Calculated properties

TM predicts that Rh6CuNiAl4 in I4/mmm has a density of states within about 0.4 eV of the Fermi level of 0.584 states/eV per atom, a spin polarisation near the Fermi level of -21.13 % and a largest spin moment on one atom of 1.026 μB.
AM05 predicts that a thin (11-20)-oriented layer of ordered Ba0.5Sr0.5CuSi (thickness ~8 Å, La replacing the outermost Ba atoms) has a density of states within about 0.2 eV of the Fermi level of 0.757 states/eV per atom.
r²SCAN+SOC gives neutral Cu_Ge in Au8CuGe2 in C2/m, no. 12 (33 atoms per supercell) a density of states within about 0.4 eV of the Fermi level of 0.290 states/eV per atom.
DFT-r2SCAN predicts that As_Se (next to 1 Cu, 2 Mn and 1 Rh) in CuMnRhSe4 in Imma, no. 74 (sublattice concentration 1/16) (remark: not the ground state) has a substitution energy of 0.86 eV.
DFT-HSE06 predicts that a Fe5PtPdNi3(010) slab in Amm2, no. 38 (film thickness 5.4 Å) (remark: doubtful) has a spin polarisation near the Fermi level of -22.24 %.
TM predicts that the (010) surface of Bi2Te2Se in P21/m (10.8 Å film) (remark: doubtful: the cell's symmetry or starting geometry may have kept it from a lower structure) has an ionization potential of 5.11 eV.
WC predicts that ZrTa4Nb3N8 in P3m1 (remark: doubtful) has a density of states within about 0.4 eV of the Fermi level of 0.255 states/eV per atom.
DFT-r2SCAN predicts that Bi substituting for Sb in MgPt7Sb2P2 in C2/m (1 in 8) has a substitution energy of 0.29 eV.